Simulation summary

- CoPd$_{3}$Ni$_{4}$ (I4/mmm): EAM (force field) minimum optical phonon frequency ω$_{min}$ at the Γ point (imaginary modes negative) 104.5 cm^-1
- In$_{2}$SnMoO$_{8}$ (Cmmm): PET-MAD-S 1.6 (machine-learned potential) minimum optical phonon frequency ω$_{min}$ at the Γ point (imaginary modes negative) -26.99 cm^-1
- Zr4Co (Ibam): GGA-PBEsol minimum optical phonon frequency ω$_{min}$ at the Γ point (imaginary modes negative) 52.04 cm^-1
- LaIr$_{2}$Al$_{3}$ (Cmcm): PET-OMat-S (machine-learned potential) minimum optical phonon frequency ω$_{min}$ at the Γ point (imaginary modes negative) 63.47 cm^-1
- Cs$_{4}$RuO$_{4}$ (I4/m): GGA-PBEsol (remark: not the ground state) minimum optical phonon frequency ω$_{min}$ at the Γ point (imaginary modes negative) 55.14 cm^-1
- V$_{3}$SiC (Cmcm): GGA-PBEsol minimum optical phonon frequency ω$_{min}$ at the Γ point (imaginary modes negative) 158.2 cm^-1
- Ti$_{2}$VSn (P4/mmm): PET-OMat-S (machine-learned potential) minimum optical phonon frequency ω$_{min}$ at the Γ point (imaginary modes negative) 153.7 cm^-1
- D022 MoNi$_{3}$: EAM (force field) minimum optical phonon frequency ω$_{min}$ at the Γ point (imaginary modes negative) 139.5 cm^-1